Calculated properties

- a-InGaO (In:Ga = 2:1), O atom (bonded to 2 In and 1 Ga; 2.74 Å from the defect) at an O vacancy holding two H (charge 0; as two H on metals; the missing O was bonded to 2 In and 2 Ga; nearest metals In at 1.9 Å, Ga at 2.1 Å, In at 2.1 Å, Ga at 2.9 Å and Ga at 3.4 Å): DFT (r2SCAN) (remark: not checked against measurements; a learned potential made the glass; includes a lasting rearrangement of the glass; with the core hole its sign may differ) O 1s XPS binding energy shift (initial-state approximation) referenced to the mean of all O sites in the defect-free film -0.29 eV, O 1s binding energy shift without final-state effects, relative to the same atom in the absence of the defect -0.10 eV
- h-BN (space group P63/mmc), B on N's site next to Si on B's site, at the measured lattice, charge 0, spin 1/2, about Cs symmetry, nucleus: N with 3 B at 1.44 to 1.45 Å, 2.92 Å from the atom with the most spin, mean of 2 alike: hybrid DFT (HSE06) ¹⁴N principal hyperfine coupling constant (smallest in magnitude) 4.75 MHz, ¹⁴N principal hyperfine coupling constant (middle by magnitude) 4.85 MHz, ¹⁴N hyperfine A-tensor eigenvalue with the largest absolute value 10.2 MHz, core contribution to A$_{iso}$(¹⁴N) -1.58 MHz
- adjacent Nb_W–P_Se complex in free-standing monolayer 2H-WSe$_{2}$: r2SCAN+rVV10 (remark: such values missed their lab check) ε(-/2-) − E$_{v}$ 1.50 eV, E$_{c}$ − ε(-/2-) 0.20 eV, (-1/-2) charge transition level relative to the vacuum level -3.85 eV
- pristine platinum (111) substrate, O atom (bonded to H and C; donating an H bond to O) of intact adsorbed acetylacetone (enol), coverage 0.94 per nm²: r2SCAN on r2SCAN+rVV10 geometries ground-state Bader charge of O -1.22 e, Bader atomic charge q(O) in the core-hole final state, hole charge counted -0.78 e, number of electrons gained by the adsorbate on core-hole formation from Bader analysis, which overestimates the charge transfer 0.71
- In-Ga-Zn oxide (amorphous, 1:4:1 metal atomic ratio), Zn atom (bonded to 4 O; 2.63 Å from the defect) at an O vacancy holding two H (charge +2; as one H on metal and a hydroxyl; the missing O was bonded to 3 Ga and 1 Zn; nearest metals Ga at 1.8 Å, Ga at 2.0 Å, Ga at 2.4 Å, Zn at 2.7 Å and Ga at 3.5 Å): LAK on r2SCAN geometries (remark: such values missed their lab check; a learned potential made the glass) nuclear quadrupole coupling constant C_Q of ⁶⁷Zn -22.9 MHz
- 4H-carborundum, C interstitial paired with a S dopant on a C site, on the hexagonal site of C, net spin 0 μB at charge +2 and 1 μB at charge +1: HISS (remark: it has rearranged away from the named sites; the pair isn't bound at some charges; the carrier changes its orbital on the way; such barriers missed their lab check, and real ones can be far lower) classical thermal barrier for hole capture from the 1D configuration-coordinate model, starting charge state +1 0.22 eV, activation barrier for capture of a hole at charge +1, Marcus model 0.14 eV
- isolated Cr adatom at the B-type step (triangular microfacet) on Ru(0001): transition-state theory on r2SCAN+rVV10 with PBEsol's prefactor (remark: this method missed its lab check on barriers; the program warned about an electronic state; functionals disagree on its spin; the slab's magnetism may be an artefact) single-path hop rate of a step-attached adatom along the step foot at 25 °C 1.6e+08 s⁻¹, single-path hop rate of a step-attached adatom along the step foot at 100 °C 9.4e+08 s⁻¹, single-path hop rate of a step-attached adatom along the step foot at 250 °C 7.2e+09 s⁻¹, single-path hop rate of a step-attached adatom along the step foot at 400 °C 2.2e+10 s⁻¹
- O2 adsorbed on Al/Cu-terminated θ-CuAl2(101): r2SCAN+rVV10//rev-vdW-DF2 (remark: the same calculation in rev-vdW-DF2 missed its lab check; some starts fell apart, so it may be short-lived) adsorbate binding energy (negative = attractive) -3.01 eV, formation energy ΔE$_{f}$ with respect to gaseous H$_{2}$O and H$_{2}$ 1.96 eV
- In-Ga-Zn oxide (amorphous, 10:1:1 metal atomic ratio), O atom (bonded to 4 In; 3.15 Å from the defect) at interstitial H (charge -1; as a hydroxyl; nearest metals In at 2.6 Å, In at 2.6 Å, In at 2.7 Å, In at 2.8 Å and In at 3.1 Å): HSE06 on r2SCAN geometries (remark: such values missed their lab check; a learned potential made the glass; it may ionize in a larger cell; metals trap two of the electrons, and in HSE06 such forms are almost never as stable as charge +1) nuclear quadrupole coupling constant C_Q of ¹⁷O 3.30 MHz
- amorphous MgAl2O4, reaction Al-O + HF → Al-F + H-O of one molecule with one Al-O bond, at one 1.75 Å bond picked for a low product, with the attacked Al bonded to 4 O, and the leaving O to 2 Al and 1 Mg at angles of 96° and 132° to the bond, in the product: r2SCAN+rVV10 (remark: a learned potential made the glass; other bonds change too; the molecule falls apart with no barrier; the attacked bond doesn't fully break) Bader charge on the attacked Al atom 2.50 e, net Bader charge on the departing O -1.53 e, QTAIM charge of the molecule's F atom -0.91 e, atoms-in-molecules (AIM) net charge of the transferred hydrogen 0.65 e
- bixbyite In2O3 (space group Ia-3), Zn on In's site next to Zr on In's site, in its lowest form at each charge: HSEsol (remark: the pair may not be bound; not checked against measurements) ε(2+/+) − E$_{v}$ 0.09 eV, pressure dependence of the (+2/+1) level above E$_{V}$, d(E$_{T}$ − E$_{V}$)/dP -11 meV/GPa, pressure dependence of the (+2/+1) level depth below E$_{C}$, d(E$_{C}$ − E$_{T}$)/dP 46 meV/GPa
- HCl adsorbed on the F-precovered (12.1 nm⁻²), Si-terminated (112) surface of tetragonal WSi$_{2}$, 1.24 nm² cell: RPBE//rev-vdW-DF2 (remark: the same calculation in rev-vdW-DF2 missed its lab check on clean surfaces; the surface itself rearranges; the layer has a lower arrangement that the search missed; the search may have missed a lower arrangement of the layer; may include a further rebuilding of the surface) adsorbate binding energy (negative = attractive) 0.08 eV, coverage-induced change in adsorption energy from the clean surface (positive if weaker) 0.07 eV
- aluminium nitride (AlN), Ir dopant on an Al site, net spin 1 μB at charge -3 and 0 μB at charge -4: HISS (remark: an unsure charge correction) mass-weighted structural difference ΔQ = (Σ m$_{i}$ ΔR_i²)^½ between charge states -3 and -4 2.69 amu^½ Å, maximum atomic displacement between charge states -3 and -4 0.22 Å
- CH$_{3}$ at an selenium site in freestanding monolayer 2H-MoSe$_{2}$: hybrid DFT (HSE06) (remark: the same atoms are lower as another defect; such values missed their lab check) ε(+/0) − E$_{v}$ 1.00 eV, donor ionization energy (+/0) 0.98 eV, (+1/0) charge transition level relative to the vacuum level -4.73 eV, acceptor ionization energy (0/-) 1.80 eV, E$_{c}$ − ε(0/-) 0.18 eV, (0/-1) charge transition level relative to the vacuum level -3.92 eV
- a-InGaO (In:Ga = 1:5), Ga atom (with a share of the trapped electrons; neighbours O at 1.85, 1.89 and 1.91 Å; nearest metal Ga at 2.39 Å; 1.63 Å from the defect) at an O vacancy holding one H (charge -1; as H on metal; the missing O was bonded to 1 In and 2 Ga; nearest metals Ga at 1.4 Å, Ga at 1.6 Å, In at 2.4 Å, Ga at 2.9 Å and Ga at 3.4 Å): LAK ΔSCF on r2SCAN geometries (remark: not checked against measurements; a learned potential made the glass; metals trap two of the electrons, and in HSE06 such forms are almost never as stable as charge +1; without the cell's charged background, about 0.2 eV higher per unit of positive charge) Ga 2p XPS binding energy shift vs. the mean over Ga atoms in the defect-free film -0.71 eV
- zircon-type hafnium(IV) silicate, N dopant on an O site paired with a N dopant on an O site, charge +1, spin 1/2, about C1 symmetry, nucleus: O with 1 Si at 1.61 Å and 2 Hf at 2.13 to 2.30 Å, 2.83 Å from the atom with the most spin: r2SCAN on HSE06 geometries (remark: a lower, rearranged state exists; the sign means little, as η is near 1) ¹⁷O C$_{Q}$ -2.65 MHz
- B_Si + H near the SiO$_{2}$/Si(001) interface (model 2), 2.8 Å into the Si from interface 1: HISS (remark: one site in one model; includes a wider rearrangement of the stack; not checked against measurements) energy required to remove the H atom to a free neutral atom at fixed defect charge -1 1.61 eV, energy gained on binding a free hydrogen atom when the Fermi level lies at the valence band maximum of silicon 2.75 eV, energy gained on binding a free hydrogen atom when the Fermi level lies at silicon mid-gap 2.05 eV, binding energy referenced to a single H atom in vacuum (n-type limit with E$_{F}$ at the Si CBM, positive for exothermic binding) 1.61 eV
- hafnium zirconate (HfZrO$_{4}$) (space group Pc), N dopant on an O site paired with an Al dopant on a Hf site, polar orthorhombic phase, Hf and Zr in alternate (001) planes, charge +1, at a 3-fold site of O, C1 symmetry: RPBE at r2SCAN's lattice N–O bond length at the defect 1.425 Å, average distance between the defect Al atom and 2 neighboring O atoms 1.847 Å
- isolated Nb adatom at the B-type step (triangular microfacet) on Cu(111): RPBE (remark: the same calculation in r2SCAN+rVV10 missed its lab check on barriers; the adatom is metastable, as it's lower once it enters or rearranges the surface; functionals disagree on its spin) diffusion barrier for hopping along the lower step edge 0.193 eV, descent saddle-point energy for the hop mechanism, relative to the upper-edge adsorption site 0.804 eV, push-out barrier for step descent, from the upper edge 0.007 eV
- gas-phase dissociative ionization e⁻ + Ta(OMe)3 → Ta(OMe)2⁺ + OCH3 + 2 e⁻: CCSD(T)//ωB97X-D3(BJ) (remark: not checked against measurements; a ground state's spin is unsure) thermochemical threshold at 0 K 11.53 eV
- a shorted capacitor of wurtzite Al0.75Y0.25N (0001) between Mo(110) electrodes, 8 cation planes thick, ordered alloy with zigzag chains of the rarer cation, bcc Mo strained to fit the film, single domain: RPBE on r2SCAN+rVV10 geometries (remark: not checked against measurements; the electrode is strained by up to 5.1%; an interface reacted) electric field in the film perpendicular to the interfaces (positive in the polarisation direction) 3.9 MV/cm
- cubic BAs (space group F-43m), C on As's site next to Si on B's site, charge 0, C3v symmetry: HSE06 at r2SCAN's lattice average C–B bond length (3 bonds of the defect C, 64-site supercell, single k-point) 1.715 Å, defect bond length d_Si-C from a single-k-point calculation in the 64-site supercell 1.907 Å
- interstitially incorporated Ag in amorphous Zr$_{2}$Al$_{2}$O$_{7}$, charge 0, mean over cells' lowest sites: DFT (r2SCAN) (remark: not checked against measurements; a learned potential made the glass; charge or spin leaves the guest in some cells) E$_{sol}$ (ref. bulk Ag) 3.00 eV, E$_{sol}$ (ref. free Ag atom) 0.13 eV
- zinc monoxide (ZnO), interstitial H atom paired with an In dopant on a Zn site, net spin 1 μB at charge +1 and 0 μB at charge 0, in a metastable form at charge 0: DD-r2SCAN + one-dimensional multiphonon theory with HSE06 coupling (remark: one charge is never the lowest (negative U); the pair isn't bound at some charges; near or past the s-wave limit, so it only shows fast capture; such values missed their lab check badly, and real capture can be far faster) electron capture cross-section σ$_{n}$ at 300 K via direct multiphonon emission, defect charge q = +1 before capture 3.7e-12 cm²